Computed values

| Formula | Space group | Functional | Result |
|---|---|---|---|
| antifluorite dipotassium monosulfide | - | r2SCAN+rVV10 | average Bader charge of K 0.78 e; average Bader charge of S -1.55 e |
| RbSeS4 | P-1 | r2SCAN+rVV10 | energy offset between the first and second valence bands 0.63 eV |